First-principles data

H-decorated O vacancy near the interface of amorphous SiO2 on amorphous InGaZnO4 (interface model 2) (3.2 Å into the amorphous InGaZnO4 from interface 1) was studied in DFT-r2SCAN (remark: one site in one model; one charge is only metastable; the passivant doesn't stay bonded at the defect; includes a wider rearrangement of the stack; an unsure charge correction; the same calculation in HSE06 missed its lab check), where its +3/+2 trap level above the valence band edge of amorphous InGaZnO4 equals 3.02 eV.
Within DFT-HSE06, an O vacancy with added 2 H near the interface of amorphous Al2O3 on amorphous InGaZnO4 (6.4 Å into the amorphous InGaZnO4 from interface 1) (remark: one site in one model; the glass itself may hold the carrier; the passivant doesn't stay bonded at the defect; includes a wider rearrangement of the stack; its depth differs with its charge; this method missed its lab check) is found to have a +4/+2 trap level above the valence band edge of amorphous InGaZnO4 of 2.45 eV.